Simulation summary

Ba2TmGaSe5 (Cmc21) | r2SCAN (remark: 4f moments left out) | net moment: 0.00 μB per atom